Simulation summary

atomic C adsorbate/Ru(0001) system
functional: rev-vdW-DF2
remark: this method missed its lab check
formation energy (against CH4(g) and H2(g)): 1.10 eV

Mo(CH<sub>2</sub>CHCH<sub>2</sub>)<sub>3</sub>(CH<sub>2</sub>CHCH)* on Mo(110)
functional: rev-vdW-DF2
remark: this method missed its lab check
formation energy (against Mo(s), CH4(g) and H2(g)): 7.30 eV

F_i in a-InGaZnO<sub>4</sub>, site of a twofold-coordinated fluoride anion at charge -1, F–Ga and F–Zn distances of 1.92 and 2.12 Å respectively, Fermi energy at the conduction band edge, with respect to ½F<sub>2</sub>
functional: r2SCAN meta-GGA
remark: a learned potential made the glass; not checked against measurements; one site in one model
formation energy (charge -1): -3.15 eV